First-principles data

## trigonal CdZn₂Se₃ (P3m1), P3m1 ordering, 33% unlike pairs
MACE-MPA-0+D3(BJ) (machine-learned potential) results
volume: 24.8 Å³/atom

## SiGe (Pm), -1% uniaxial strain along [001]
MACE-MPA-0 (machine-learned potential) results
volume: 21.6 Å³/atom

## NaSbSe2 (R-3m)
PBE+D3(BJ) results
volume: 25.1 Å³/atom

## monoclinic ordered Cd₀.₂₅Zn₀.₇₅O (Cm)
PET-OMat-S (machine-learned potential) results
volume: 13.5 Å³/atom

## WTi2SnS8 (C2/m)
DFT-PBEsol results
volume: 20.4 Å³/atom

## W2MoO9 (Cmmm)
MACE-MPA-0 (machine-learned potential) results
volume: 15.6 Å³/atom

## trigonal Ga₂AlN₃ (P3m1), +1% biaxial strain parallel to (0001)
DFT-PBEsol results
volume: 11.2 Å³/atom

## 1T-CrSe₂
rVV10 results
volume: 20.9 Å³/atom

## monoclinic AgZn₂GaO₄ (P2/m)
MACE-MPA-0 (machine-learned potential) results
volume: 11.8 Å³/atom

## KLiNb2O6 (R3m), R3m order with 70% unlike pairs
DFT-PBE results
volume: 15.3 Å³/atom

## orthorhombic FeCuBC (Amm2)
DFT (LDA) results
remark: not the ground state; doubtful
volume: 7.8 Å³/atom

## orthorhombic Fe₂CuNi₅ (Pmmm)
EAM (force field) results
volume: 11.2 Å³/atom